Compound  Symmetry  System  Method  Remark  Result
InGaZnO₄ (IGZO)  No. 10  Ga-on-Zn antisite, Ga and Zn ordered in rows, charge +1, atom: Ga with 5 O at 1.87 to 2.25 Å, part of the defect  r²SCAN  -  net Bader charge on Ga in the ground state 1.93 e; Bader charge difference Δq of Ga (defective minus pristine crystal) 0.00 e
bare GaN(10-10)  -  surface Ga atom (bonded to 3 N, and to C of the adsorbate; 0.2 Å above the adsorbate-free surface's top heavy atom) beside reacted InMe3 (split into CH3In (on Ga and N), CH3 (on N) and CH3 (on Ga)), coverage 1.01 per nm²  r2SCAN on r2SCAN+rVV10 geometries  other products may be lower  Ga Bader charge (ground state) 1.51 e; Bader charge on core-ionised Ga, counting the hole's positive charge 1.81 e
RuAl  Pm-3m  Ga on Al's site at the antiphase boundary on (112), with a shift of 1/2[11-1], after sliding sideways from the ideal structure  r²SCAN  -  QTAIM charge of Ga in the site adjacent to the fault plane 0.12 e; d_min(Ga–X) at the site nearest the fault plane, X = any neighboring atom 2.504 Å; net atomic charge of Ga from Bader analysis, far from the fault 0.45 e; shortest bond length of Ga in the bulk-like region away from the fault 2.577 Å; relaxation volume Ω_rel in the bulk-like region distant from the fault 0.5 Å³
monoclinic gallium(III) oxide  -  Li dopant on a Ga site, charge -2, on the Ga site with 6 O at 1.94 to 2.07 Å, atom: Ga with 6 O at 1.87 to 2.16 Å, 3.0 Å from the defect  r²SCAN  -  net Bader charge on Ga in the ground state 1.99 e; Bader charge difference Δq of Ga (defective minus pristine crystal) -0.01 e
zincblende gallium arsenide  -  N dopant on an As site, charge 0  r²SCAN  -  avg. Bader charge (4 Ga sites, 2.1 Å from defect center) 0.87 e; avg. Bader charge (11 As sites, 3.9 Å from defect center) -0.67 e; avg. Bader charge (4 Ga sites, 4.7 Å from defect center) 0.66 e
CuAu-I ordered InGaAs2  P-4m2  As on Ga's site, In and Ga in alternate (001) planes (the real alloy is mostly random), charge 0, atom: Ga with 4 As at 2.44 to 2.48 Å, 4.3 Å from the defect  r²SCAN  -  net Bader charge on Ga in the ground state 0.67 e; Bader charge difference Δq of Ga (defective minus pristine crystal) -0.01 e
bare α-Al2O3(0001)  -  Ga atom (bonded to 3 C, and to O of the surface) of intact adsorbed GaEt3, coverage 0.73 per nm²  r2SCAN on r2SCAN+rVV10 geometries  at best metastable, as a reacted form is lower  Ga Bader charge (ground state) 1.40 e; Bader charge on core-ionised Ga, counting the hole's positive charge 1.63 e; ΔN_Bader of the adsorbate (core-hole state minus ground state, overestimates charge transfer) 0.20
Ga atom inserted into amorphous In₂O₃  -  charge +3, mean over cells  r²SCAN  a learned potential made the glass  atoms-in-molecules charge of Ga at the migration TS 1.83 e; net spin moment at the transition state of migration 0 μB; distance between Ga and the closest neighboring atom in the activated state of migration 1.76 Å; E_strain of the glass (transition state of migration) 5.79 eV
alpha-quartz SiO₂(0001) bearing 9.7 geminal silanol groups per square nanometer  -  Ga atom (bonded to 3 C, and to O of the surface) of intact adsorbed GaMe3, coverage 0.70 per nm²  r2SCAN on r2SCAN+rVV10 geometries  -  Ga Bader charge (ground state) 1.31 e; Bader charge on core-ionised Ga, counting the hole's positive charge 1.59 e; ΔN_Bader of the adsorbate (core-hole state minus ground state, overestimates charge transfer) 0.11
Ga interstitial in hydrogenated amorphous silicon carbonitride (a-SiCN:H, 21 at.% H)  -  charge +3, mean over cells' lowest sites  r²SCAN  the glass is a bond-switching model; the guest binds to a flaw of the glass in some cells  Bader charge on the Ga atom 1.44 e; total spin magnetic moment 0 μB
clean (10-10)-oriented AlN surface  -  Ga atom (bonded to 3 C, and to N of the surface) of intact adsorbed GaMe3, coverage 1.08 per nm²  r2SCAN on r2SCAN+rVV10 geometries  partly dissociated, with a bond stretched by over 18%; at best metastable, as a reacted form is lower  Ga Bader charge (ground state) 1.36 e; Bader charge on core-ionised Ga, counting the hole's positive charge 1.61 e; ΔN_Bader of the adsorbate (core-hole state minus ground state, overestimates charge transfer) 0.24